Computed values

crystal; symmetry; case; method; result
Bi1 Sb3 Te6; #160; temperature: 600, bands: hse06, carriers: electrons, doping: 19; AMSET without the carriers' screening of phonons (r²SCAN's bands fitted to HSE06's, with spin-orbit coupling); "polar optical phonon scattering rate of electrons in the pure crystal at 600 K 49.5 per ps; n-type Seebeck coefficient S (10¹⁹ cm⁻³, 600 K, AMSET) -138 μV K⁻¹"
Cu2 O8 Sr5; #139; -; strained cells' levels (r²SCAN, without spin-orbit coupling); electron deformation potential 1.5 eV